Calculated properties

Within r2SCAN meta-GGA, the neutral V_{Cr} defect in AuCrF6 (space group No. 148) (cell size N_atoms = 32) is found to have an average outward movement of the atoms coordinating the defect site of 0.325 Å and a largest displacement magnitude among host-lattice atoms of 0.336 Å.
Within r2SCAN meta-GGA, a neutral Si vacancy (site 1 of 5) in GeSi8C3 (space group Pmm2) (24-atom cell) (remark: doubtful: the result may have an error that comes from the set-up or the analysis) is found to have an average outward movement of the atoms coordinating the defect site of 0.270 Å.
The neutral V_{C} defect (site 2 of 2) in CHfW (space group No. 157) (cell size N_atoms = 27) was studied in r2SCAN meta-GGA, where its average outward movement of the atoms coordinating the defect site equals 0.007 Å and its largest displacement magnitude among host-lattice atoms equals 0.036 Å.
Within DFT (PBEsol), the neutral V_{Co} defect in CoH6LaSr (space group No. 216) (cell size N_atoms = 36) is found to have an average outward movement of the atoms coordinating the defect site of 0.246 Å and a largest displacement magnitude among host-lattice atoms of 0.246 Å.
Within DFT (PBEsol), a neutral La vacancy in La2Ir3CuP4 (space group P-4m2) (30-atom cell) is found to have an average outward movement of the atoms coordinating the defect site of -0.030 Å and a largest displacement magnitude among host-lattice atoms of 0.146 Å.
The neutral S_{Se} defect (site 2 of 2) in Pb5S2Se2Te (space group No. 8) (cell size N_atoms = 30) was studied in r2SCAN meta-GGA, where its average outward movement of the atoms coordinating the defect site equals -0.053 Å and its largest displacement magnitude among host-lattice atoms equals 0.069 Å.
Within r2SCAN+D3(BJ), a neutral Bi-on-Te antisite (site 4 of 4) in BiTe2 (space group C2/m) (36-atom cell) is found to have an average outward movement of the atoms coordinating the defect site of -0.141 Å and a largest displacement magnitude among host-lattice atoms of 0.141 Å.
Within r2SCAN meta-GGA, the neutral V_{As} defect (site 3 of 4) in Al5As4GaSb2 (space group No. 156) (cell size N_atoms = 48) is found to have an average outward movement of the atoms coordinating the defect site of -0.143 Å and a largest displacement magnitude among host-lattice atoms of 0.438 Å.
The neutral Si_{Co} defect in CoRuSi2Y2 (space group No. 115) (cell size N_atoms = 24) was studied in r2SCAN meta-GGA, where its average outward movement of the atoms coordinating the defect site equals 0.142 Å and its largest displacement magnitude among host-lattice atoms equals 0.151 Å.
Within rVV10, the neutral V_{Te} defect (site 1 of 3) in MoS5Te3W3 (space group No. 156) (cell size N_atoms = 36) is found to have an average outward movement of the atoms coordinating the defect site of -0.104 Å and a largest displacement magnitude among host-lattice atoms of 0.112 Å.
Within DFT (PBEsol), the neutral Pb_{Te} defect (site 4 of 4) in Pb6SSeTe4 (space group No. 1) (cell size N_atoms = 36) is found to have an average outward movement of the atoms coordinating the defect site of -0.017 Å and a largest displacement magnitude among host-lattice atoms of 0.064 Å.
Within r2SCAN meta-GGA, the neutral V_{Al} defect (next to 9 Al, 2 La and 1 Rh) in Al11LaRh (space group No. 2) (cell size N_atoms = 26) is found to have an average outward movement of the atoms coordinating the defect site of -0.034 Å and a largest displacement magnitude among host-lattice atoms of 0.199 Å.